First-principles data

Calculations on rock salt scandium antimonide (cell and coordinates from the r²SCAN meta-GGA) with HSE06 (remark: without dispersion, so weakly bound layers or chains may lie too far apart) yield a ballistic conductance per unit area across the (001) plane of 0.129 ×10¹⁵ S/m², a ballistic conductance per unit area across the (110) plane of 0.132 ×10¹⁵ S/m² and a ballistic conductance per unit area across the (111) plane of 0.135 ×10¹⁵ S/m².
With r2SCAN with spin–orbit coupling, we obtain for hexagonal YPdZn (#189) (cell and coordinates from the r²SCAN meta-GGA) a ballistic conductance per unit area across the (0001) plane of 0.650 ×10¹⁵ S/m², a ballistic conductance per unit area across the (10-10) plane of 0.393 ×10¹⁵ S/m², a ballistic conductance per unit area across the (11-20) plane of 0.387 ×10¹⁵ S/m² and a ballistic conductance per unit area across the (10-11) plane of 0.629 ×10¹⁵ S/m².